The reaction [C7H5O2]* + HfCl4 → Cl* + [C7H5O2]HfCl3* at a full inhibitor layer of benzoic acid (bound by PhCOOH + OH* → C7H5O2* + H2O; 5.0 per nm²), less one molecule per cell, on amorphous HfO<sub>2</sub> film surface with an areal OH density of 6.7/nm² (1.19 nm² periodic slab model) was studied in optB88-vdW//r2SCAN+rVV10 (remark: not checked against measurements; an unconfirmed saddle; one patch of a glass that a learned potential made), where its ΔE‡ relative to the separated reactants equals -0.11 eV and its activation barrier from the adsorbed state equals 0.56 eV.